the Wannier-Mott model (on r2SCAN's masses and permittivity) predicts that Li3BaCd2P3 (R3m, no. 160) has a Wannier-Mott exciton binding energy of 0.015 eV and a Wannier exciton Bohr radius a_X of 53.1 Å. DFT-PBEsol gives Na2Sr2Hg (I4/mmm, no. 139) a mean atomic volume of 37 Å³ per atom. DFT (r2SCAN) predicts that CsNbMoO6 (Ima2, no. 46) has a mean atomic volume of 16 Å³ per atom. When LiCl (Fm-3m) is measured, the cohesive energy is 162.6 kcal/mol, or 3.526 eV per atom (298 K). When LiCl (rock-salt, Fm-3m) is measured, the density is 2.068 g/cm³ (298 K). DFT (r2SCAN) gives LiCl (lithium chloride) (Pnma, no. 62) a volumetric mass density of 1.65 g/cm^3, an E_compound − E_competing phases of 26 meV atom⁻¹ and an E_coh of 3.48 eV/atom. r2SCAN+D4 predicts that Ge2P2S6 (P3, no. 143) has a net magnetization of 0.0 μ_B/atom. r2SCAN+rVV10 predicts that calcium metaborate-I has a calculated E_P at the smallest direct gap of 1.54 eV. Boltzmann transport at a constant relaxation time (r2SCAN's bands fitted to HSE06's, with spin-orbit coupling) gives Bi2ICl (C2/m, no. 12) (temperature: 600, bands: hse06, doping: 20) a thermopower at 600 K for electron doping of 10²⁰ cm⁻³ within the constant scattering time approximation of -88 uV/K, an n-type conductivity mass at 600 K and a doping level of 10²⁰ cm⁻³ of 0.27 mₑ, a N_v*K* for electrons (n = 10²⁰ cm⁻³, T = 600 K) of 1.4, a power factor S²σ at optimal electron doping at 600 K for a relaxation time of 10 fs of 8.8 μW/(cm K²), a best-axis power factor S²σ at optimal electron doping at 600 K for a relaxation time of 10 fs of 21.0 μW/(cm K²) and a ratio of the maximum n-type power factor along the best axis to the worst-axis power factor at the same carrier concentration and 600 K of 10.6. hybrid DFT (HSE06) gives K2SO4 (potassium sulfate) (Fddd, no. 70) a calculated minimum direct energy gap of 6.86 eV. r2SCAN with independent particles and HSE06's gap gives TiNbSbO6 (P-1) a high-frequency dielectric constant ε_∞ in the independent-particle approximation of 5.50, an Abbe number of 17.0, a variation of the optical absorption onset with polarisation of 0.29 eV and an optical absorption coefficient α at 589 nm of 0.00 per μm. DFT-PBEsol gives SrSbH (P4/nmm, no. 129) a net magnetization of 0.0 μ_B/atom. DFT (r2SCAN) predicts that Ca3B2N4 (Cmce) has a mean atomic volume of 14 Å³ per atom. DFT (r2SCAN) gives BaGaSbO (P63mc, no. 186) an electron effective mass of 0.11 mₑ.